## Cu6InSn [P-6m2], (11-20) surface, 5.4 Å film
r2SCAN meta-GGA results
surface energy: 1.02 J/m2

## Mo3Ta4 [No. 166], (0001)-oriented surface, 13.1 Å thick
HSE03 results
remark: doubtful: it includes the strain energy of another functional's geometry
surface energy: 3.06 J/m2

## Mg5Se2S2Te [No. 8]
DFT (PBEsol) results
hole mass (harmonic mean over directions): 0.746 m_e
energy of mixing from Mg5Se4Te and Mg5S4Te in the I4/m structure: 4.878 meV/atom

## Sn2AuPd8 [No. 71]
MVS results
density of states within about 0.4 eV of the Fermi level: 0.373 states/eV per atom

## Y2O2Te [No. 139], V_Te⁰, 25 atoms per supercell
r2SCAN meta-GGA results
mean outward shift of the defect site's first shell of neighbours: -0.038 Å
largest shift of a host atom: 0.259 Å

## Hf2La2O5Se2 [No. 139], (101)-oriented surface, 8.0 Å thick
HSE06 hybrid DFT results
mean distance to the nearest neighbour: 2.252 Å
distance between the film's outermost nuclei: 7.015 Å
shortest distance between two atoms: 1.939 Å

## Al2Ga2P3As [No. 156], (11-20)-oriented surface, 3.9 Å thick
r2SCAN meta-GGA results
surface energy: 0.68 J/m2

## Ga2AlS3 [No. 8]
r²SCAN+D3(BJ) results
remark: doubtful
mean electron mass: 0.37 m_e